Simulation summary

Within HSE06 ΔSCF on r²SCAN+rVV10 geometries, an N atom (in C4H13HfN2O; bonded to 2 C and Hf; one of 2 alike) of the adsorbed product of the step O-Hf(C5H5)(NMe2)2* + H2O → O-Hf(NMe2)2(OH)* + CpH (earlier: HfCp(NMe2)3 binds at O-H and loses NMe2 as HNMe2) on SiO2(101) (α-cristobalite, single SiOH: 4.9 nm⁻²) (coverage = 0.61/nm2) (remark: its lab check passed, but had no case like this; the product may have lower forms) is found to have a N 1s core-electron binding energy (CEBE) from the adsorbate-free substrate's vacuum level on a scale anchored to one measured line of 403.61 eV.

A Si dangling bond (backed by three Si) with added Cl (charge 0; 0.3 Å into the amorphous HfO2 from the interface; nearest its centre are Cl at 1.0 Å, Si at 1.0 Å and Si at 2.6 Å) in a stack of HfO2 layer on the (001) surface of silicon was studied in PBEsol on HSE06 geometries (remark: atoms' shifts narrowly missed their lab check; one small model of the interface), where its defect-induced initial-state Si 2p core-level shift for one atom 1.0 Å from the defect center equals 0.80 eV, its defect-induced initial-state Si 2p core-level shift for one atom 2.6 Å from the defect center equals -0.12 eV, its defect-induced initial-state Si 2p core-level shift for one atom 2.8 Å from the defect center equals 0.06 eV, its defect-induced initial-state O 1s core-level shift for one atom 3.0 Å from the defect center equals -0.06 eV, its defect-induced initial-state Si 2p core-level shift for one atom 3.1 Å from the defect center equals 0.10 eV and its defect-induced initial-state O 1s core-level shift for one atom 3.2 Å from the defect center equals -0.11 eV.